Simulation summary

formula	system	functional	remark	free-surface segregation energy from an interstitial site in bulk Mo (negative if bound) (solute left where the cleavage finds it) [eV]
N at the Σ5 (001) twist grain boundary in bcc Mo	one solute atom per 0.99 nm²	r²SCAN	not checked against measurements	-2.78